First-principles data

Task: estimate the r2SCAN+rVV10 result for the band of the Si-O stretch of OH bonded to Si (mixed with the bend of OH bonded to Si; motion of the slab's own bonds; the lower in wavenumber of 2 such; one mode per cell) at the reacting site after the step Zr-O-H* + HfCl4 → Zr-O-HfCl3* + HCl (earlier: ZrCl4 binds at O-H and loses Cl as HCl, then H2O replaces the grafted group's Cl with OH, releasing HCl (three times)) on α-cristobalite SiO2(101) with 4.9 single silanols per nm² (1.6 nm² cell) (remark: not checked against measurements; the product may have lower forms).
Answer: infrared intensity (per cell, field normal to the surface) 3.4 km/mol

Task: estimate the DFT (r2SCAN) result for interstitial H in amorphous In-Mg-O with an In/Mg atomic ratio of 5/1 (realization no. 3 of the 145-atom cell, electron chemical potential at the CBM, atomic reference ½H<sub>2</sub>) (remark: a learned potential made the glass; not checked against measurements; the trap may ionise in a larger cell; includes a lasting rearrangement of the glass).
Answer: formation energy at the most stable site (charge -1, as a hydroxyl beside two trapped electrons) 0.87 eV

Q: What does transition-state theory on PBEsol with r2SCAN+rVV10's prefactor give for a Co adatom on Mo(211) (remark: the same calculation in r2SCAN+rVV10 missed its lab check on barriers; functionals disagree on its spin; the prefactor is assumed, and may be tenfold off)?
A: The rate per path of exchange with a surface atom (25 °C) is 5.5e-12 s⁻¹, the rate per path of exchange with a surface atom (100 °C) is 3e-07 s⁻¹, the rate per path of exchange with a surface atom (250 °C) is 0.078 s⁻¹ and the rate per path of exchange with a surface atom (400 °C) is 78 s⁻¹.

Q: What does rev-vdW-DF2 give for *MoF6 + *SiI3 → *MoF5 + *SiFI3 on Si-terminated Mo5Si3(110) (remark: this method missed its lab check; the path may rise further; a much lower path may exist; only an estimate, as no saddle converged; further bonds break past the saddle)?
A: The activation barrier from the separately adsorbed reactants is 1.16 eV.

Task: estimate the rev-vdW-DF2 result for formation of cyclo[CCCHCH(O)CHCH]* and H* from cyclo[CCHCHCH(O)CHCH]* on the Ir(100) facet (remark: not checked against measurements).
Answer: reaction energy (each species adsorbed separately) -0.02 eV

Task: estimate the optB88-vdW//rev-vdW-DF2 result for RuCl2(CO)3* → RuCl2(CO)2* + CO* on Al/RuAl(100) (Al-terminated substrate, 14.9 added Al/nm²) (in-plane cell area 1.07 nm²) (remark: the same calculation in rev-vdW-DF2 missed its lab check on clean surfaces' barriers; the layer is metastable; only an estimate, as no saddle converged; further bonds break past the saddle).
Answer: energy of the transition state relative to the gas-phase reactant -3.85 eV and energy of the transition state less that on the clean surface, both relative to the gas -0.06 eV

Task: estimate the DFT (PBEsol) result for the band of the symmetric Mo-O stretch of O bonded to Mo and Ru (one mode per cell) at the reacting site before the step MoO2Cl* → MoO2* + Cl* (earlier: MoO2Cl2 dissociates at its bond to Cl) on clean Ru(0001) surface (A<sub>cell</sub> = 1.0 nm²) (remark: such values missed their lab check in r2SCAN+rVV10).
Answer: harmonic wavenumber 774 cm-1

Q: What does DFT (r2SCAN) give for a substitutional H on an O site in amorphous gallium tin oxide (Ga/Sn = 1/1) (total charge 0, r(H–Ga) = 1.60 Å, r(H–Sn) = 2.16 Å, r(H···O) = 2.52 Å to the nearest O) (remark: a learned potential made the glass)?
A: The Bader charge of H is -0.41 e.

Q: What does DFT (r2SCAN) give for Cd-doped BAs (F-43m, 3.12% of B sites substituted, 1.1×10²¹ cm⁻³) (neutral dopants in a periodic supercell, undoped r2SCAN lattice parameters, without SOC) (remark: not checked against measurements)?
A: The Fermi level below the valence band edge is 0.318 eV and the Fermi level below the conduction band edge is 1.384 eV.

Q: What does hybrid DFT (HSE06) give for the V<sub>O</sub>–Mg<sub>Ti</sub> complex in rutile titanium dioxide (charge -1, spin 1/2, about C1 symmetry, nucleus: Mg with 5 O at 1.95 to 2.04 Å, part of the defect, 3.38 Å from the atom with the most spin) (remark: the isotropic part lacks core polarization)?
A: The isotropic ²⁵Mg hyperfine coupling a is -0.03 MHz and the axial ²⁵Mg hyperfine coupling b (A∥ = a + 2b) is -0.10 MHz.

Q: What does ωB97M-V//r2SCAN+rVV10 give for the reaction OH* + HCOOH → O2CH* + H2O (surface group's replacement) on hydroxylated wurtzite ZnO(0001), with 5.6 bridging OH per nm² (1.08 nm² cell) (remark: not checked against measurements; the polar slab has an unscreened field; the product isn't quite the equation's)?
A: The reaction energy (from the separated reactants to the separated products) is -0.99 eV, the reaction energy (from the separated reactants to the adsorbed products, before desorption) is -2.07 eV and the desorption energy of the gaseous product is 1.08 eV.

Task: estimate the DFT (r2SCAN) result for the point defect Zn<sub>In</sub> in c-indium oxide (In site type: 6 × O at mean 2.19 Å, spin polarization 2 μB at q = +1 and 1 μB at q = 0) (remark: the same atoms are lower as another defect; such energies were too low in their lab check).
Answer: vertical emission energy if radiative (electron capture at charge +1) 1.30 eV